| crystal | space group | system | functional | remark | result |
|---|---|---|---|---|---|
| rhombohedral aluminum oxide (Al₂O₃) | R3̄c | α-Al2O3 structure type, uniaxial deformation normal to the (112̄0) plane, no Poisson relaxation | r²SCAN | - | bond distance r_Al–O (bond with the largest elongation, ε_tensile = 0%) 1.855 Å; bond distance r_Al–O (bond with the largest elongation, ε_tensile = 1.2%) 1.871 Å; bond distance r_Al–O (bond with the largest elongation, ε_tensile = 3%) 1.896 Å; bond distance r_Al–O (bond with the largest elongation, ε_tensile = 6%) 1.944 Å; bond distance r_Al–O (bond with the largest elongation, ε_tensile = 9%) 2.001 Å; bond distance r_Al–O (bond with the largest elongation, ε_tensile = 12%) 2.069 Å |
| bare amorphous InGaZnO4 | - | surface In atom (bonded to 4 O, and to Cl of the adsorbate; 1.1 Å below the adsorbate-free surface's top heavy atom) beside intact adsorbed AlCl3, coverage 0.86 per nm² | r2SCAN ΔSCF on r2SCAN+rVV10 geometries | its lab check passed, but had no case like this; one small patch, and a learned potential made the glass; its calibration, in a metal, may not carry over | In 3d5/2 BE (vs. E_vac of the adsorbate-free surface, one-point calibration to experiment) 450.53 eV |
| In adatom on freestanding 1H-MoS₂ (monolayer) with a triple S-column vacancy around one ring | - | - | r2SCAN+rVV10 | not checked against measurements | energy barrier for passing through the monolayer from the landing site 2.08 eV; permeation barrier across the sheet, referenced to the lowest-energy site 2.27 eV |
| amorphous Si3N4 with 4.3 NH2 and 4.3 NH per nm² | - | 1,2,4-triazole adsorbed, 1.16 nm² cell | transition-state theory on rev-vdW-DF2//r2SCAN+rVV10 | not checked against measurements; one patch of a glass that a learned potential made; the slab has a lower form | Arrhenius desorption activation energy of the intact molecule at 250 °C 0.92 eV; log10[k_des,mol (s⁻¹)] at 150 °C 6.2; log10[k_des,mol (s⁻¹)] at 250 °C 8.3; log10[k_des,mol (s⁻¹)] at 350 °C 9.7; log10[k_des,mol (s⁻¹)] at 450 °C 10.7 |
| Cl-atom loss on electron ionization of gaseous CH₂ClBr (products: CH₂Br⁺ + Cl + 2 e⁻) | - | - | B2GP-PLYP-D3(BJ)//ωB97X-D3(BJ) | this method's mean absolute error is over its lab check's limit | thermochemical threshold at 0 K 11.86 eV |
| amorphous indium gallium zinc oxide with an atomic ratio of In:Ga:Zn = 2:1:1 | - | O atom (neighbours Ga at 1.92 Å (which has 5 O), In at 2.02 Å (5 O), In at 2.03 Å (6 O); 3.75 Å from the defect) at an O vacancy (charge 0; the missing O was bonded to 2 In, 1 Ga and 1 Zn; nearest metals Zn at 1.4 Å, In at 2.3 Å, In at 2.4 Å, Ga at 2.4 Å and Zn at 3.5 Å) | LAK on r2SCAN geometries | such values missed their lab check; a learned potential made the glass; it may ionize in a larger cell | electric quadrupole coupling constant C_Q of the O-17 nucleus 4.37 MHz; quadrupolar asymmetry 0.56 |
| AlH2Cp adsorbed on Al/Ir-terminated IrAl(110) | - | - | rev-vdW-DF2 | this method missed its lab check; a bond is so stretched that an adsorbate may be little more than its pieces | formation energy (against AlH2Cp(g)) -4.06 eV; E_f [reference phases: Al(s), CH₄(g), H₂(g)] 2.53 eV |
| bare (111) face of copper | - | reaction Ru(EtCp)2 → Ru(EtCp)* + EtCp* (Ru(EtCp)2 = bis(ethylcyclopentadienyl)ruthenium) at a full inhibitor layer of butanethiol (bound by BuSH → C4H9S* + ½ H2; 6.1 per nm²), 1.48 nm² surface unit cell, gas-phase pressure of 10 Pa | transition-state theory on optB88-vdW//r2SCAN+rVV10 | not checked against measurements; a surface atom is drawn up, over an unknown barrier; from a constrained structure, not a true saddle; its electronic state is in doubt; with estimated vibrations | log10 k_fwd (k_fwd in s⁻¹, adsorbed reactant) at 250 °C -26.9 |
| non-resonant production of the Hf⁺/I⁻ ion pair by electron impact on gaseous HfI | - | - | PBE0-D3(BJ)//ωB97X-D3(BJ) | not checked against measurements; an atom's spin-orbit lowering may be too small | thermochemical threshold at 0 K 7.07 eV |
| adsorbate-free Mo (110) facet | - | Si atom (in C6H16NSi; bonded to 2 H and N, and to 3 Mo of the surface) of reacted SiH3(NiPr2) (split into C6H16NSi (on Mo) and H (on Mo)), areal coverage of 0.89 per square nanometer | r2SCAN ΔSCF on r2SCAN+rVV10 geometries | not checked against measurements; other products may be lower | ΔBE(Si 2p3/2) vs. Si bonded to 3 H and N in SiH₃(NiPr₂)(g) (adsorbate-free surface work function added) -1.85 eV; initial-state part of the Si 2p3/2 shift (relative to Si bonded to 3 H and N in gaseous SiH3(NiPr2), after adding the adsorbate-free surface's work function) 1.37 eV; final-state (screening) part of the Si 2p3/2 shift (relative to Si bonded to 3 H and N in gaseous SiH3(NiPr2), after adding the adsorbate-free surface's work function) -3.22 eV |
| 4H-SiC | - | vanadium dopant on a silicon site, quasi-cubic Si site, spin moment 1 μB in charge state 0 and 2 μB in charge state -1 | HSE | such values missed their lab check | free-to-bound emission linewidth at 0 K (electron capture in charge state 0) 0.43 eV; emission bandwidth at 0 K for hole capture by a center of charge -1 0.43 eV |
| the gas-phase dissociative electron attachment e⁻ + CH3CF2CH3 → CH3CFCH3 + F⁻ | - | parent molecule: 2,2-difluoropropane | ωB97M-V//ωB97X-D3(BJ) | not checked against measurements | thermochemical threshold at 0 K 1.90 eV |
| OH-terminated m-HfO₂(1̄11) (terminal OH: 2.3 nm⁻², bridging OH: 2.3 nm⁻²) | - | N atom (in C6H18HfN3O3; bonded to 2 C and Hf, and to Hf of the surface; one of 2 alike) of the adsorbed product of the step O-Hf(NMe2)3* + O3 → O-Hf(NMe2)2(NMeCH2-OOOH)* (earlier: Hf(NMe2)4 binds at O-H and loses NMe2 as HNMe2), areal coverage of 0.76 per square nanometer | r2SCAN on r2SCAN+rVV10 geometries | the product may have lower forms | atoms-in-molecules (AIM) charge on N in the ground state -1.31 e; Bader atomic charge q(N) in the core-hole final state, hole charge counted -1.22 e; Bader electrons gained by the adsorbate upon core-hole creation (overestimates the charge transfer) 0.22; initial-state ΔBE(N 1s) range across like atoms (max − min) 0.11 eV |
| gas-phase fragmentation reaction [LaCl₃(PH₃)]⁺ → [PH₃]⁺ + LaCl₃ | - | - | ωB97M-V//ωB97X-D3(BJ) | not checked against measurements | dissociation energy (T = 0 K) 1.18 eV |
| activated complex through which MoF₆ and SiH₂I₂ exchange ligands in the gas phase to form MoF₅I and SiH₂FI | - | on the singlet surface | ωB97X-D3(BJ) | - | magnitude of the imaginary vibrational frequency 130 cm^-1; sum of Hirshfeld charges on the atoms of the first reactant -0.11 e |
| gaseous WOF2 | - | name: difluorooxotungsten | r2SCAN-D4//ωB97X-D3(BJ) | not checked against measurements | IP_vert 9.12 eV; adiabatic ionization potential 8.98 eV; electron affinity at the fixed neutral geometry 1.19 eV; adiabatic EA 1.49 eV; vertical detachment energy (VDE) of the anion 1.77 eV |